{"formula": "rutile RuO₂", "case": "using the r²SCAN-relaxed structure", "xc": "RPA", "cohesive energy [eV per atom]": 4.84, "experiment": "cohesive energy = 5.02 eV per atom (heats of formation)"}